Calculated properties

1. In₂ZnGeP₄ in I-42m, no. 121, (110) surface: r2SCAN E_surf 0.78 J/m2
2. HoSbTe₃ in R3m, no. 160, (01-18) surface: r²SCAN+rVV10 E_surf 0.48 J/m2
3. LaCaGe in P6₃/mmc, no. 194, (10-10) surface: r²SCAN+rVV10 E_surf 0.88 J/m2
4. Sc2TiO5 in Cmcm, (011) surface: r2SCAN E_surf 1.05 J/m2
5. Ta5Ga3 in I4/mcm, (110) surface: r2SCAN E_surf 2.53 J/m2
6. ScZnKTe₃ in Cmcm, no. 63, (130) surface: r2SCAN E_surf 0.29 J/m2
7. Ta₃Si in P4₂/n, no. 86, (210) surface: r²SCAN+rVV10 E_surf 3.08 J/m2
8. Ba5Sb2O2 in Pnma, (010) surface: r2SCAN E_surf 0.39 J/m2
9. Mo₈BrF₄₇ in I4mm, no. 107, (001) surface: r²SCAN+rVV10 E_surf 0.06 J/m2
10. PbGe₄Te₄Se in R3m, no. 160, (10-17) surface: r²SCAN+rVV10 E_surf 0.42 J/m2
11. Ga₂RuNi in P4/mmm, no. 123, (111) surface, no spin: r2SCAN E_surf 1.45 J/m2
12. ZnAgCeAs₂ in P3m1, no. 156, (10-12) surface: r²SCAN+rVV10 E_surf 0.77 J/m2